- CaSiP2 in I-42d: r2SCAN density 2.49 g/cm³
- CaCoPtGe2 in I-4m2: r2SCAN electrons per atom (filled shells, Co 3d) 7.9, band centre from the Fermi level (filled shells, Co 3d) -1.98 eV, electrons per atom (filled shells, Pt 5d) 9.0, band centre from the Fermi level (filled shells, Pt 5d) -4.12 eV, electrons per atom (filled shells, Ge 4s) 1.5, band centre from the Fermi level (filled shells, Ge 4s) -9.26 eV
- CuSbTe$_3$ in P2$_1$/m: r2SCAN+rVV10 nearest neighbours (Cu–Te) 2.59 Å, nearest neighbours (Sb–Te) 2.92 Å
- FeCu$_2$F$_9$ in P$\bar{3}$m1: r2SCAN+U electron effective mass 2.00 m_e
- Hf2TiC2 in C2/m: r2SCAN states at the Fermi level per eV per atom of its element (Hf 5d) 0.37, states at the Fermi level per eV per atom of its element (Ti 3d) 0.69, states at the Fermi level per eV per atom of its element (C 2p) 0.082
- CoIrGe4 in P4/mmm: r2SCAN quadrupole coupling size (Ge) 18.6 MHz, highest NQR line (Ge) 3.05 MHz
- Rh$_4$Hf$_3$Mg in R$\bar{3}$m: r2SCAN permittivity at 633 nm (ε1) 1.4, permittivity at 633 nm (ε2) 10
- InSeF in C2/m: r2SCAN+rVV10 hole mass (along b) 0.28 m_e, hole mass (at 16° from [101]) 1.9 m_e, hole mass (at 22° from c) 10 m_e
- BaPd2Bi2 in P21/m: r2SCAN+rVV10 states at Fermi level with spin-orbit coupling 0.50 per eV per atom
- Sc$_6$PtO$_{12}$ in R$\bar{3}$: r2SCAN resistivity times mean free path along worst axis 191 ×10⁻¹⁶ Ω m², spin polarisation of current -100 %
- BiAg$_2$BaAs in P4/nmm: r2SCAN+rVV10 wavelength (dip in reflectance) 690 nm, reflectance (dip in reflectance) 32 %
- K3OBr in Pm-3m: HSE06 calculated least direct gap 2.20 eV, calculated band gap with spin-orbit coupling 2.19 eV
- BiGa$_2$Ba$_5$ in I4/mcm: r2SCAN (remark: metallic, and in good metals electrons carry most of the heat) bulk over shear modulus 1.68, longitudinal sound speed 2.79 km/s, transverse sound speed 1.61 km/s, mean sound speed 1.78 km/s, Debye temperature 153 K, minimum lattice thermal conductivity 0.28 W/(m K)
- AuCu$_5$Y$_6$ in Cmmm: r2SCAN permittivity at 633 nm (ε1) -3.5, permittivity at 633 nm (ε2) 5.5
- CaGeP in P4/nmm: r2SCAN absorption of a small sphere in water (400 to 700 nm) 19 μm²/μm³, absorption of a small sphere in water (700 to 1350 nm) 12 μm²/μm³
- Pu$_2$Na$_2$RbO$_7$ in Cmcm: r2SCAN electron density of states mass 3.2 m_e, effective density of conduction states at 300 K 1.4e+20 per cm³, distance to the next conduction band of its spin 0.00 eV, distance to the conduction bottom of the other spin 0.74 eV, hole mass 4.9 m_e, hole density of states mass 5.2 m_e